α-cristobalite SiO₂(101) surface with 4.9 single silanol groups per nm², band of the symmetric C-H stretch of CH3 bonded to N (one mode per cell) at the reacting site before the step O-Hf(NEtMe)(OH)2* + H2O → O-Hf(OH)3* + HNEtMe (earlier: Hf(NEtMe)4 binds at O-H and loses NEtMe as HNEtMe, then H2O replaces the grafted group's NEtMe with OH, releasing HNEtMe (twice)), in-plane cell area of 1.6 nm² | r2SCAN+rVV10 (remark: not checked against measurements) | per-cell infrared absorption intensity for light polarized normal to the surface 0.6 km/mol